DFT results

formula & space group & case & theory & result \\
\hline
Nb2Co3Cu & Ama2 & (010) surface, 12.3 Å film & r2SCAN meta-GGA & average nearest-neighbor distance 2.484 Å; film thickness (nucleus to nucleus) 10.95 Å; minimum distance between any two atoms 2.308 Å \\
MnPSe$_4$ & C2/m & free-standing 2D crystal, number of layers: 1 & rVV10 & average nearest-neighbor distance 2.471 Å; vertical distance between the top and bottom atoms 2.870 Å; lattice parameter along the a axis 3.537 Å; unit cell dimension b 6.199 Å \\
(100)-oriented RaAgSF surface & P4/nmm & thickness t = 6.4 Å & HSE06 hybrid DFT & average nearest-neighbor distance 2.547 Å; film thickness (nucleus to nucleus) 4.774 Å; minimum distance between any two atoms 2.414 Å \\
La2Sb & I4/mmm & (100) surface, 6.9 Å film & r2SCAN meta-GGA & average nearest-neighbor distance 3.298 Å; film thickness (nucleus to nucleus) 5.897 Å; minimum distance between any two atoms 3.260 Å \\
(001)-oriented Nb$_2$B$_3$ surface & Cmcm & thickness t = 4.7 Å & r2SCAN meta-GGA & average nearest-neighbor distance 2.018 Å; film thickness (nucleus to nucleus) 3.072 Å; minimum distance between any two atoms 1.758 Å \\
Ta$_3$Nb$_4$Rh & - & (110)-oriented film, thickness ~9 Å, Mo replacing the outermost Nb atoms & DFT (PBEsol) & average nearest-neighbor distance 2.653 Å; vertical distance between the top and bottom atoms 6.782 Å; nearest-neighbour separation between a substitutional atom and the host film 2.593 Å \\
PtSnSe & - & (100)-oriented film, thickness ~9 Å, Pb replacing the outermost Sn atoms & DFT (PBEsol) & average nearest-neighbor distance 2.526 Å; vertical distance between the top and bottom atoms 7.969 Å; nearest-neighbour separation between a substitutional atom and the host film 2.669 Å \\
(001)-oriented Ni$_2$Cu surface & I4$_1$/amd & thickness t = 10.5 Å & r2SCAN meta-GGA & average nearest-neighbor distance 2.435 Å; film thickness (nucleus to nucleus) 8.774 Å; minimum distance between any two atoms 2.396 Å \\
Ag2CuSnSe4 & I-4 & (100) surface, 5.9 Å film & r2SCAN meta-GGA & average nearest-neighbor distance 2.460 Å; film thickness (nucleus to nucleus) 6.159 Å; minimum distance between any two atoms 2.368 Å \\
(101)-oriented BaCoGe surface & P4/nmm & thickness t = 14.8 Å & DFT (PBEsol) & average nearest-neighbor distance 2.569 Å; film thickness (nucleus to nucleus) 13.70 Å; minimum distance between any two atoms 2.257 Å \\
(101)-oriented Ti$_5$AlSb$_2$ surface & I4/mcm & thickness t = 4.6 Å & r2SCAN meta-GGA & average nearest-neighbor distance 2.694 Å; film thickness (nucleus to nucleus) 3.432 Å; minimum distance between any two atoms 2.561 Å \\
(001)-oriented PtNiZn$_3$ surface & C2/c & thickness t = 6.4 Å & r2SCAN meta-GGA & average nearest-neighbor distance 2.548 Å; film thickness (nucleus to nucleus) 4.676 Å; minimum distance between any two atoms 2.468 Å \\
(100)-oriented KLiCrO$_4$ surface & I$\bar{4}$ & thickness t = 8.3 Å & HSE06 hybrid DFT & average nearest-neighbor distance 1.822 Å; film thickness (nucleus to nucleus) 7.330 Å; minimum distance between any two atoms 1.603 Å \\
Mo$_2$S$_2$SeTe & Pm & free-standing 2D crystal, 3 layers thick & r2SCAN+D3(BJ) & average nearest-neighbor distance 2.471 Å; vertical distance between the top and bottom atoms 16.77 Å; average interlayer distance d 6.623 Å \\
(100)-oriented Cd$_3$S$_2$Te surface & Imm2 & thickness t = 6.4 Å & HSE06 hybrid DFT & average nearest-neighbor distance 2.541 Å; film thickness (nucleus to nucleus) 4.977 Å; minimum distance between any two atoms 2.463 Å \\
MoAl2 & Cmcm & (001) surface, 7.3 Å film & r2SCAN meta-GGA & average nearest-neighbor distance 2.593 Å; film thickness (nucleus to nucleus) 5.577 Å; minimum distance between any two atoms 2.586 Å \\